formula	space group	case	functional	result
Sr3As2	Immm	(100) surface, 6.8 Å film	PBEsol	work function 2.99 eV
K8Na4P2BiSb	Imm2, orthorhombic	-	PBEsol	D_calc 2.453 g/cm^3; mean distance to the closest neighbouring atom 3.246 angstrom; a 5.427 angstrom; unit-cell parameter b 21.18 angstrom; unit-cell edge length c 9.394 angstrom; mean Sb–neighbor distance (3 nearest neighbors) 3.114 angstrom